Computed values

1. atomic O adsorbed on amorphous SiO2 with 4.1 Si-CH3 per nm², coverage 0.69 per nm²: rev-vdW-DF2//r2SCAN+rVV10 (remark: not checked against measurements; one small patch, and a learned potential made the glass; at best metastable, as a reacted form is lower in r2SCAN+rVV10; a bond of the surface opens) adsorption energy (negative if bound) -2.07 eV, adsorption energy (against half a free O2 molecule) 1.01 eV
2. amorphous In-Ga-Zn oxide (In:Ga:Zn = 2:1:3), In atom (bonded to 5 O; 3.34 Å from the defect) at interstitial H (charge -1; as H on metal; nearest metals Ga at 1.6 Å, Ga at 2.0 Å, Zn at 2.6 Å, Zn at 3.1 Å and In at 3.3 Å): r²SCAN (remark: not checked against measurements; a learned potential made the glass; usually not the lowest form at this charge; without the cell's charged background, about 0.2 eV higher per unit of positive charge; with the core hole its sign may differ) initial-state In 1s binding-energy shift (relative to its element's mean in the defect-free film) -0.12 eV, initial-state In 1s binding-energy shift (relative to the same atom without the defect) 0.11 eV
3. gaseous CH3CHI: ωB97M-V//ωB97X-D3(BJ) (remark: not checked against measurements) adiabatic electron affinity 0.92 eV
4. gaseous SbCl2(NHMe), name: dichloro(methylamido)antimony: ωB97X-D3(BJ) zero-point energy 1.549 eV
5. solid Al(tBu)3, molecular solid with P21/c symmetry, 8-formula-unit primitive cell, idealized ordered version of a disordered crystal: PBE0-D4//rev-vdW-DF2 (remark: the same calculation in rev-vdW-DF2 missed its lab check on differences between like compounds) static sublimation energy (no vibrations) 77.7 kJ/mol, sublimation enthalpy at 298 K (estimated as the static energy minus 2RT) 72.8 kJ/mol, D4 dispersion part of the static sublimation energy 88.2 kJ/mol
6. a-In–Ga–Zn–O with cation ratio In:Ga:Zn = 4:2:3, Ga atom (bonded to 4 O; 2.50 Å from the defect) at an O vacancy holding one H (charge -1; as H on metal; the missing O was bonded to 1 In, 1 Ga and 1 Zn; nearest metals Zn at 1.8 Å, In at 1.8 Å, In at 2.8 Å, In at 2.9 Å and Ga at 3.1 Å): LAK on r2SCAN geometries (remark: such values missed their lab check; a learned potential made the glass; metals trap two of the electrons, and in HSE06 such forms are almost never as stable as charge +1; the sign means little, as η is near 1) quadrupole coupling C_Q of ⁷¹Ga 14.7 MHz
7. ZnGaInO4 (P2/m, monoclinic), Mn_Ga, Ga and Zn ordered in rows, charge 0, spin 2, about Cs symmetry, nucleus: In with 6 O at 2.14 to 2.25 Å, 3.63 Å from the atom with the most spin, mean of 2 alike: HSE06 (remark: the sign means little, as η is near 1) quadrupole coupling eQVzz/h of ¹¹⁵In -160 MHz, field-gradient asymmetry η 0.98
8. β-Ga2O3(010), bare, reaction HfCl4 → HfCl3* + Cl* (dissociative adsorption), 1.37 nm² supercell: transition-state theory on HSE06-D3(BJ)//r2SCAN+rVV10 (remark: r2SCAN+rVV10 missed its lab check on barriers) log10 of the rate constant of crossing the barrier in s⁻¹ (from the adsorbed state, 100 °C) 10.3, log10 of the rate constant of crossing the barrier in s⁻¹ (from the adsorbed state, 200 °C) 10.8, log10 of the rate constant of crossing the barrier in s⁻¹ (from the adsorbed state, 300 °C) 11.1, log10 of the rate constant of crossing the barrier in s⁻¹ (from the adsorbed state, 400 °C) 11.3
9. freestanding ZrO2 membrane with (001) faces and 6 cation layers, derived from the antipolar orthorhombic Pbca polymorph, clean surfaces, biaxial strain ε = -1.5%, indices of the 10.1 × 5.3 × 5.1 Å bulk cell: r2SCAN+rVV10 (remark: not checked against measurements) mean cation Bader charge in cation layer 1 (counted from the surface, mean of both faces) 2.59 e, mean cation Bader charge in cation layer 2 (counted from the surface, mean of both faces) 2.67 e, mean cation Bader charge in cation layer 3 (counted from the surface, mean of both faces) 2.68 e
10. reaction Rh(acac)(CO)2* → Rh(CH3C(O)CHC(CH2)O)(CO)2* + H* on Rh(111) precovered with 1.3 acac per nm², 1.57 nm² cell, acac: acetylacetonate: harmonic transition-state theory on r2SCAN+rVV10//rev-vdW-DF2 (remark: the same calculation in rev-vdW-DF2 missed its lab check on clean surfaces' barriers; the slab's lower magnetic state isn't used; may be too fast, as any rise to the separated fragments isn't counted) log10 of the forward rate constant in s⁻¹ (200 °C) 9.4, log10 of the forward rate constant in s⁻¹ (300 °C) 10.0, log10 of the forward rate constant in s⁻¹ (400 °C) 10.4, log10 of the reaction probability per collision from the gas (300 °C, if the layer doesn't block it) 0.0
11. Si(100)-(2×1), with one H on each dimer atom, band of the C-C stretch of CH3 bonded to C (mixed with the wag of CH2 bonded to C and Si; one mode per cell) at the reacting site after the step Si-H* + Si(nPr)(OMe)3 → Si-Si(nPr)(OMe)2* + MeOH, 1.2 nm² cell: r2SCAN+rVV10 (remark: the product may have lower forms) harmonic wavenumber 1048 cm-1
12. the aqueous cleavage of the Si-Si bond of SiH(SiH3)(OH)-SiH3 (a cluster model of silicon) by water, 3 further explicit waters, in pure water, associative path: ωB97M-V/SMD//B3LYP-D4 (remark: this method missed its lab check) electronic energy of the product complex relative to the separated reactants -124.7 kJ/mol
13. a-InGaO (In:Ga = 1:5), H atom (of a hydroxyl; nearest O at 0.999 and 1.73 Å; its O has Ga at 1.91 Å (which has 4 O), Ga at 1.97 Å (5 O)) at interstitial H (charge +1; as a hydroxyl; nearest metals Ga at 2.3 Å, Ga at 2.4 Å, Ga at 2.5 Å, In at 3.1 Å and In at 3.2 Å): LAK on r2SCAN geometries (remark: such values missed their lab check, which had only other elements; a learned potential made the glass) quadrupole coupling C_Q of ²H 0.195 MHz, field-gradient asymmetry η 0.08
14. gas-phase dissociation MgCl(OMe)⁻ → Mg(OMe) + Cl⁻: ωB97M-V//ωB97X-D3(BJ) (remark: not checked against measurements) dissociation energy at 0 K 1.87 eV
15. the gas-phase dissociative electron attachment e⁻ + AsH2(OtBu) → AsH2⁻ + OtBu: B2GP-PLYP-D3(BJ)//ωB97X-D3(BJ) (remark: not checked against measurements) thermochemical threshold energy at 0 K 1.72 eV
16. binding of the C2H4NO2⁻ anion to [Ba(H2O)9]²⁺ yielding [Ba(C2H4NO2)(H2O)8]⁺ + H2O in water, ligand, in any protonation state: glycinate: ωB97M-V/SMD//B3LYP-D4 with 12 explicit outer waters (remark: this method missed its lab check; the method's mean absolute error on like measurements is 1.8 log units) log10 of the binding constant at 25 °C -1.5, standard Gibbs energy of reaction at 25 °C 8.5 kJ/mol
17. thermal ALD of WSi2 on Si-terminated tetragonal WSi2(112) from WCl5, then SiH3N(CH3)2, doses: 10 Pa for 2 s then 100 Pa for 10 s, with 5 s purges: a mean-field microkinetic model on optB88-vdW//rev-vdW-DF2 (worse than guessing on published processes) (remark: this model missed its lab check; some by-products' volatility is assumed; saturation is unsure, as dense layers rebuild the surface; self-limited growth, with solid C favoured; the amount may depend on the film's assumed reach) net Si growth per cycle (400 °C) 17 atoms/nm², net W growth per cycle (400 °C) 8.4 atoms/nm²
18. amorphous HfO2 with 6.7 OH groups/nm², Hf atom (in Cl3Hf; bonded to 3 Cl, and to 2 O of the surface) of the adsorbed product of the step O-H* + HfCl4 → O-HfCl3* + HCl, adsorbed at an areal density of 0.84/nm²: r2SCAN ΔSCF on r2SCAN+rVV10 geometries (remark: its lab check passed, but had no case like this; one small patch, and a learned potential made the glass; its calibration, in a metal, may not carry over; the product may have lower forms; less sure for a transition metal in a compound) core-level Hf 4f7/2 binding energy (from the vacuum level of the adsorbate-free surface, calibrated to one measured line) 21.22 eV
19. bare W(110), reaction [C6H5N]H* + HfCp2Me2 → [C6H5N]Hf(C5H5)2Me* + CH4 (HfCp2Me2 = bis(cyclopentadienyl)dimethylhafnium) at a full inhibitor layer of aniline (bound by aniline → C6H6N* + ½ H2; 2.0 per nm²), 1.48 nm² cell, gas at 10 Pa: transition-state theory on rev-vdW-DF2//r2SCAN+rVV10 (remark: not checked against measurements; with estimated vibrations) Arrhenius activation energy of the reaction from the adsorbed state (250 °C) 0.65 eV, log10 of the rate constant of the reaction from the adsorbed state in s⁻¹ (250 °C) 3.8, log10 of the reverse rate constant in s⁻¹ (250 °C) -5.9, log10 of the rate constant of desorption of the gaseous product in s⁻¹ (250 °C) 12.7, log10 of the reaction probability per collision (250 °C) -7.1
20. YCo2B2 (I4/mmm): RPBE (remark: not checked against measurements) ballistic conductance per area (across the (001) plane) 0.666 ×10¹⁵ S/m², ballistic conductance per area (across the (100) plane) 0.422 ×10¹⁵ S/m², ballistic conductance per area (across the (110) plane) 0.472 ×10¹⁵ S/m², ballistic conductance per area (across the (101) plane) 0.475 ×10¹⁵ S/m², ballistic conductance per area (across the (111) plane) 0.480 ×10¹⁵ S/m², ballistic conductance per area (mean over all planes) 0.520 ×10¹⁵ S/m²
21. benzene adsorbed on Si0.5Ge0.5(100)-(2×1), with one H on each dimer atom, coverage 0.82 × 10¹⁴ cm⁻², molecular state: r2SCAN+rVV10 (remark: one random arrangement of the alloy) shortest nonbonded distance from adsorbate C to surface H 2.79 Å
22. the reaction BH3* → BH2* + H* on Ru(0001) precovered with 2.5 acac per nm², 1.59 nm² cell, acac: acetylacetonate: harmonic transition-state theory on r2SCAN+rVV10//rev-vdW-DF2 (remark: the same calculation in rev-vdW-DF2 missed its lab check on clean surfaces' barriers; any barrier to entering the layer is left out) log10 of the reaction probability per collision from the gas (300 °C, if the layer doesn't block it) 0.0
23. W native oxide, modeled as a-WO3 with 4.1 OH/nm², reaction O-H* + MoO2Br2 → O-MoO2Br* + HBr, surface cell area 1.46 nm²: optB88-vdW//r2SCAN+rVV10 (remark: not checked against measurements; one patch of a glass that a learned potential made) reaction energy (from the separated reactants to the adsorbed products) -0.38 eV, reaction energy (from the separated reactants to the separated products) -0.10 eV, desorption energy of the gaseous product 0.28 eV
24. BPSG with an atomic ratio B:P:Si = 3:2:14 (modeled as Si28B6P4O75), reaction B-O + HF → B-F + H-O of one molecule with one B-O bond, for cleavage of one typical 1.36 Å bond between the B under attack (bound to 3 O) and the departing O (bound to 1 B and 1 Si, bond angle 127°): PBE0-D3(BJ) on r2SCAN+rVV10 geometries (remark: the same calculation in r2SCAN+rVV10 missed its lab check on reaction energies; the glass is a bond-switching model; the attacked bond doesn't fully break) reaction energy (from the free gas and the empty glass, negative if favourable) -0.23 eV
25. bare Cu(111) slab, reaction Ta(NMe2)5 → Ta(NMe2)4* + NMe2* (Ta(NMe2)5 = pentakis(dimethylamido)tantalum) at a full inhibitor layer of acetylacetone (enol) (bound by Hacac → C5H7O2* + ½ H2; 2.7 per nm²), surface cell area 1.48 nm²: rev-vdW-DF2//r2SCAN+rVV10 (remark: not checked against measurements; a product has no bond to the surface, and might desorb; the inhibitors move aside, over an unknown barrier) reaction energy (from the separated reactants to the adsorbed products) 1.21 eV
26. V_O in amorphous Ga-Zn-O (Ga:Zn = 2:1 at. ratio), simulation cell of 168 atoms, sample ID 3, Fermi level at the conduction band bottom, energies vs. ½O2: HSE06 (relaxed in HSE06) (remark: a learned potential made the glass; not checked against measurements) lowest formation energy plus long-range migration barrier (charge +2) 4.98 eV
27. β-Si3N4(0001) with 6.0 NH2/nm² and 6.0 NH/nm², band of the wag of NH2 bonded to Si (3 modes per cell), 1.5 nm² surface cell: GGA-PBEsol (remark: not checked against measurements; less sure, as it couples to atoms that were held) infrared intensity (per cell, field normal to the surface) 12 km/mol
28. TiSi2 (Fddd, orthorhombic), C54 structure, b < a < c, uniaxial strain perpendicular to (100), in-plane lattice parameters fixed: r²SCAN volume change (at 1.2% tensile strain) 1.2 %, volume change (at 3% tensile strain) 3.0 %, volume change (at 6% tensile strain) 6.0 %, volume change (at 9% tensile strain) 9.0 %, volume change (at 10.5% tensile strain) 10.5 %, volume change (at 11.2% tensile strain) 11.2 %
29. Mo2SbS2 (P2_1/m, monoclinic), r2SCAN cell and atomic positions, with c > a > b: r2SCAN + SOC + Boltzmann transport with a constant mean free path (remark: not checked against measurements) transverse orbital magnetoresistance Δρ/ρ (averaged over three axes, with field times mean free path at 100 T nm) 0.69 %, transverse orbital magnetoresistance Δρ/ρ (averaged over three axes, with field times mean free path at 1000 T nm) 31 %, longitudinal orbital magnetoresistance Δρ/ρ (averaged over three axes, with field times mean free path at 100 T nm) 0.38 %, longitudinal orbital magnetoresistance Δρ/ρ (averaged over three axes, with field times mean free path at 1000 T nm) 15 %
30. bixbyite In2O3 (Ia-3), vacancy of In, charge -2, spin 1/2, on the In site with 6 O at a mean 2.19 Å, about C1 symmetry, nucleus: In with 6 O at 2.09 to 2.28 Å, 4.91 Å from the atom with the most spin: HSE06 (remark: this charge is never the stable one; the isotropic part lacks core polarization) isotropic ¹¹⁵In hyperfine coupling a -20.0 MHz, axial ¹¹⁵In hyperfine coupling b (A∥ = a + 2b) 0.57 MHz
31. polar Pca2₁ phase of HfO2 with 12.5 cat.% Cr and compensating vacancies on 3.12% of O sites, zero stress, one Hf28Cr4O62 special quasirandom structure (SQS): r2SCAN+rVV10 effective coordination number of Cr 5.8, mean bond length of Cr 2.013 Å, effective coordination number of Hf 6.5, mean bond length of Hf 2.119 Å, effective coordination number of O 3.3, mean bond length of O 2.105 Å
32. self-diffusion within the plane of the (10-11)[1-210] symmetric tilt grain boundary of Ti (hcp): r²SCAN (remark: this method missed its lab check; not relaxed in its magnetic state) formation energy of the Ti vacancy 1.43 eV